bare Mo(110) versus amorphous SiO2 with 4.1 OH per nm², initial uptake of bis(cyclopentadienyl)dihydridomolybdenum after the inhibitor bis(dimethylamino)dimethylsilane (100 Pa; a full layer wherever it stays), precursor at 10 Pa
functional: transition-state theory on optB88-vdW//r²SCAN+rVV10 (no better than guessing on published processes)
remark: r2SCAN+rVV10 missed its lab check on sticking probabilities; first steps on ideal surfaces, not a film's selectivity; one patch of a glass that a learned potential made; the slab has a lower form; this approach missed its lab check on selectivity; uptake on Mo(110) is rough; uptake on SiO2 is rough
log10 of the relative uptake rate on Mo(110) versus SiO2 at 150 °C: 13.4
log10 of the relative uptake rate on Mo(110) versus SiO2 at 250 °C: 10.7
log10 of the relative uptake rate on Mo(110) versus SiO2 at 350 °C: 8.9